Calculated properties

At the PET-OMAD-S (machine-learned potential) level, BiNbAs2I2 [Imm2] shows a lowest ω_opt(Γ) (< 0 if imaginary) of 32.77 cm-1.
According to DFT-LDA, Hg3S2Se [P3m1] has an incompressibility of 67 GPa.
At the GGA-PBEsol level, Cs2CuCoF6 [Fm-3m] shows a formation enthalpy of -2.08 eV atom⁻¹.
According to GGA-PBEsol, CoNiIn2 [P4/mmm] (-2.4% biaxial strain in the (001) plane) has a mean atomic volume of 14.6 Å³/atom.